| Compound | Symmetry | Case | Method | Remark | Highest phonon wavenumber at q = 0 (without LO–TO splitting) [cm^-1] |
|---|---|---|---|---|---|
| CaPdCu4 | F-43m | - | r²SCAN | without LO-TO splitting | 287 |
| Mg3Cu2In | No. 123 | -1.5% isotropic strain within the (001) plane | GGA-PBEsol | doubtful: the k-mesh, or the interpolation on it, may be too coarse; without LO-TO splitting | 265 |
| SrPdAuSi2 | I-4m2 | -1.2% uniaxial strain along [110] | r²SCAN | without LO-TO splitting | 339 |
| Sc6Ga2C | No. 225 | - | PET-OMAD-S (machine-learned potential) | without LO-TO splitting | 544 |
| Li2Pb2Se3 | C2/m | - | r²SCAN | without LO-TO splitting | 369 |
| Mg4STe3 | Amm2 | - | HSE | without LO-TO splitting | 304 |
| SrCuSn2Si | No. 107 | in the unit cell of SrPtSn2Si | PET-OMat-S (machine-learned potential) | without LO-TO splitting | 298 |
| InGa2B2Bi5 | R3m | on the lattice of InGa2B2Sb5 | r²SCAN | without LO-TO splitting | 522 |